DFT (r2SCAN) run on orthorhombic CaRhAu in Imma, orthorhombic finished: electric field gradient V_zz at Au = -31.3 ×10²¹ V/m², η of the EFG at Au = 0.07, Au quadrupolar coupling magnitude = 414 MHz, highest pure quadrupole resonance frequency of gold = 207 MHz
DFT (r2SCAN) run on orthorhombic iron platinum in Pmma, orthorhombic finished: electric field gradient V_zz at Pt = -6.76 ×10²¹ V/m², η of the EFG at Pt = 0.74
DFT (r2SCAN) run on Sc3Ir2CuAl3 in P-62m finished: electric field gradient V_zz at Ir = 29.7 ×10²¹ V/m², η of the EFG at Ir = 0.00
DFT (r2SCAN) run on Y2NiPt in Amm2 finished: electric field gradient V_zz at Pt = 16.7 ×10²¹ V/m², η of the EFG at Pt = 0.68
DFT (r2SCAN) run on Y2PdAu8 in Immm finished: electric field gradient V_zz at Pd = -2.35 ×10²¹ V/m²
DFT (r2SCAN) run on tetragonal V2MoPt in P4/mmm, tetragonal finished: electric field gradient V_zz at Pt = 18.7 ×10²¹ V/m², η of the EFG at Pt = 0.00
r²SCAN+rVV10 run on monoclinic ordered Rb1.5Na0.5AuAs in Pm, monoclinic finished: electric field gradient V_zz at Au = -51.0 ×10²¹ V/m², η of the EFG at Au = 0.19
DFT (r2SCAN) run on monoclinic NaNd2IrO6 in P2_1/c, monoclinic finished: electric field gradient V_zz at Ir = 28.0 ×10²¹ V/m², η of the EFG at Ir = 0.14
DFT (r2SCAN) run on rhombohedral CaAu2Ga in R-3m, rhombohedral finished: electric field gradient V_zz at Au = 20.7 ×10²¹ V/m², η of the EFG at Au = 0.00
DFT (r2SCAN) run on tetragonal ordered TiFeIrIn0.5Ga0.5 in P-4m2, tetragonal finished: electric field gradient V_zz at Ga = 0.00 ×10²¹ V/m²
DFT (r2SCAN) run on Cs2RbMgF6 in Fm-3m finished: electric field gradient V_zz at Cs = -1.29 ×10²¹ V/m², η of the EFG at Cs = 0.00, Cs quadrupolar coupling magnitude = 0.107 MHz, highest pure quadrupole resonance frequency of cesium = 0.023 MHz, electric field gradient V_zz at Rb = 0.187 ×10²¹ V/m², η of the EFG at Rb = 0.00
DFT (r2SCAN) run on Ni2PtGa in P4/mmm finished: electric field gradient V_zz at Pt = -19.0 ×10²¹ V/m², η of the EFG at Pt = 0.00
DFT (r2SCAN) run on tetragonal Rh2AuSi in P4/mmm, tetragonal finished: electric field gradient V_zz at Au = 9.12 ×10²¹ V/m², η of the EFG at Au = 0.00, Au quadrupolar coupling magnitude = 121 MHz, highest pure quadrupole resonance frequency of gold = 60.3 MHz
DFT (r2SCAN) run on tetragonal LaScTiIr2 in I-4m2, tetragonal finished: electric field gradient V_zz at Ir = -29.9 ×10²¹ V/m², η of the EFG at Ir = 0.24, Ir quadrupolar coupling magnitude = 590 MHz, highest pure quadrupole resonance frequency of iridium = 298 MHz
DFT (r2SCAN) run on orthorhombic Sc2Ir2Zn in Immm, orthorhombic finished: electric field gradient V_zz at Ir = -41.1 ×10²¹ V/m², η of the EFG at Ir = 0.70
DFT (r2SCAN) run on monoclinic Cu2AuGe4 in C2/m, monoclinic finished: electric field gradient V_zz at Au = -13.7 ×10²¹ V/m², η of the EFG at Au = 0.06, Au quadrupolar coupling magnitude = 182 MHz, highest pure quadrupole resonance frequency of gold = 90.9 MHz
r²SCAN+rVV10 run on TlAuUS3 in Cmcm finished: electric field gradient V_zz at Au = -37.2 ×10²¹ V/m², η of the EFG at Au = 0.25, Au quadrupolar coupling magnitude = 492 MHz, highest pure quadrupole resonance frequency of gold = 249 MHz
DFT (r2SCAN) run on monoclinic CrRh6Ir2 in C2/m, monoclinic finished: electric field gradient V_zz at Ir = -1.97 ×10²¹ V/m², η of the EFG at Ir = 0.71
DFT (r2SCAN) run on cubic Gd4PtCd in F-43m, cubic finished: electric field gradient V_zz at Pt = 36.4 ×10²¹ V/m², η of the EFG at Pt = 0.24
DFT (r2SCAN) run on tetragonal CuAu2Zn in P4/mmm, tetragonal finished: electric field gradient V_zz at Au = -9.18 ×10²¹ V/m², η of the EFG at Au = 0.60
r²SCAN+rVV10 run on monoclinic KNaHgI4 in P2_1/m, monoclinic finished: electric field gradient V_zz at Hg = 6.75 ×10²¹ V/m², η of the EFG at Hg = 0.52, Hg quadrupolar coupling magnitude = 63.2 MHz, highest pure quadrupole resonance frequency of mercury = 33.0 MHz
DFT (r2SCAN) run on MnPdAuZn in I-4m2 finished: electric field gradient V_zz at Pd = 0.84 ×10²¹ V/m²
DFT (r2SCAN) run on orthorhombic Y5Au2Si2 in Cmce, orthorhombic finished: electric field gradient V_zz at Au = -19.8 ×10²¹ V/m², η of the EFG at Au = 0.49, Au quadrupolar coupling magnitude = 262 MHz, highest pure quadrupole resonance frequency of gold = 136 MHz
DFT (r2SCAN) run on CaIrZnSi2 in I-4m2 finished: electric field gradient V_zz at Si = -1.60 ×10²¹ V/m²
DFT (r2SCAN) run on monoclinic La2PtCuAu in P2_1/m, monoclinic finished: electric field gradient V_zz at Au = -19.6 ×10²¹ V/m², η of the EFG at Au = 0.95, Au quadrupolar coupling magnitude = 259 MHz, highest pure quadrupole resonance frequency of gold = 148 MHz
DFT (r2SCAN) run on hexagonal YIr6Ge3Si in P-6m2, hexagonal finished: electric field gradient V_zz at Si = 0.84 ×10²¹ V/m²
DFT (r2SCAN) run on tetragonal HfZrMoAu in P4mm, tetragonal finished: electric field gradient V_zz at Hf = 8.63 ×10²¹ V/m², Hf quadrupolar coupling magnitude = 703 MHz, highest pure quadrupole resonance frequency of hafnium = 151 MHz
DFT (r2SCAN) run on monoclinic Fe2Ir in C2/m, monoclinic finished: electric field gradient V_zz at Ir = 1.78 ×10²¹ V/m², η of the EFG at Ir = 0.74, Ir quadrupolar coupling magnitude = 35.1 MHz, highest pure quadrupole resonance frequency of iridium = 19.1 MHz
DFT (r2SCAN) run on Nb3RhIr2 in P4/mmm finished: electric field gradient V_zz at Ir = 5.44 ×10²¹ V/m², η of the EFG at Ir = 0.00, Ir quadrupolar coupling magnitude = 107 MHz, highest pure quadrupole resonance frequency of iridium = 53.7 MHz
r²SCAN+rVV10 run on stannite-type Cu2HgSiTe4 finished: electric field gradient V_zz at Hg = 6.91 ×10²¹ V/m², η of the EFG at Hg = 0.00
DFT (r2SCAN) run on trigonal CaY2 in P-3m1, trigonal finished: electric field gradient V_zz at Y = 0.38 ×10²¹ V/m², η of the EFG at Y = 0.00
DFT (r2SCAN) run on tetragonal SrYAu in P4/nmm, tetragonal finished: electric field gradient V_zz at Au = -11.6 ×10²¹ V/m², η of the EFG at Au = 0.00, Au quadrupolar coupling magnitude = 154 MHz, highest pure quadrupole resonance frequency of gold = 76.8 MHz